Computed values

Compound & Space group & Case & Method & Calculated band gap [eV] & experiment \\
\hline
Si-III & - & biaxial ε$_∥$ = -1%, (111) plane & HSEsol & 0.00 & unstrained Si (BC8, Ia-3): band gap 0.03 eV (direct) \\
CdAlPS & R3m & - & LDA & 1.78 & - \\